Simulation summary

At the HSE06 on r²SCAN geometries level, a Zn atom (bonded to 4 O; 2.74 Å from the defect) at an O vacancy holding two H (charge 0; as two H on metals; the missing O was bonded to 1 In, 1 Ga and 1 Zn; nearest metals Ga at 1.7 Å, Zn at 1.8 Å, In at 2.7 Å, Zn at 2.8 Å and In at 3.5 Å) in InGaZnO₄ (amorphous, low density, 5.24 g/cm³) (remark: such values missed their lab check; a learned potential made the glass) shows a quadrupole coupling C_Q of ⁶⁷Zn of 31.0 MHz.